{"formula": "monoclinic HfO2", "case": "Mn incorporated on the Hf sublattice, charge 0, spin 3/2, about C1 symmetry, nucleus: Hf with 7 O at 2.05 to 2.27 Å, 3.29 Å from the atom with the most spin", "xc": "r²SCAN on HSE06 geometries", "remark": "hardly checked against measurements for such a metal; the isotropic part lacks core polarization", "¹⁷⁷Hf isotropic hyperfine parameter a_iso [MHz]": 4.79, "axial hyperfine constant b of hafnium-177 with A∥ = a + 2b [MHz]": 0.32}